First-principles data

formula	space group	case	theory	γ_surf [J/m²]
monoclinic K₂TeCl₆	-	(1 0 0) face	r2SCAN+rVV10	0.2
Na2ZnSi2O6	Fdd2	(010) surface	r²SCAN	1.2
Mn5Si3-type Zr₅Si₃	-	(101̄2) face	r²SCAN	1.9
Ba₃Sb₂O₈	R3̄m	(011̄8) face	r²SCAN	0.7
Mg₃N₂	Pn3̄m	(1 1 0) face	r²SCAN	0.3
Hg₅Te₄Se	R3m	(112̄3) face	r2SCAN+rVV10	0.3
IrCu₃	Pnma	(0 0 1) face	r²SCAN	2.1
CuFe2GaTe4	I-42m	(213) surface	r2SCAN+rVV10	0.6